DFT results

Formula, Symmetry, Theory, Result
Ba₂KO, Cmme, GGA-PBE, volume 54.9 Å³ per atom
RuMn₂Ba₃O₉, R3m, r2SCAN+U, density 6.37 g/cm³; energy above competing phases 11 meV/atom
HfV2, P63/mmc, GGA-PBE, net moment 0.00 μB per atom
PbCl4, P41212, GGA-PBE, calculated least direct gap 2.08 eV
AgZnF5, P-1, "a learned potential, on a structure that the potential relaxed and DFT didn't", "volume by a learned potential, on a structure that it relaxed and DFT didn't 13.37 Å³ per atom; formation energy by a learned potential, on a structure that it relaxed and DFT didn't -1.634 eV per atom; energy above rivals by a learned potential, on a structure that it relaxed and DFT didn't 25 meV per atom"
CoAl3O6, R3, r2SCAN+U, calculated least direct gap 3.40 eV
Ni₂Cs₃I₇, Cm, r2SCAN+rVV10, volume 49.9 Å³ per atom
IrMo₆Si, Pm-3, GGA-PBE, energy of formation -0.22 eV per atom
Sn₂Ni₃Gd, P6/mmm, GGA-PBE, shear modulus 37 GPa; Young's modulus 99 GPa
NaLiSi2O5, Pc, r²SCAN, density 2.55 g/cm³; cohesive energy 5.68 eV/atom
ReMoN, P6₃mc, r²SCAN, bulk modulus 379 GPa
Al₄IrEuSi₂, P4/mmm, r²SCAN, energy of formation -0.66 eV per atom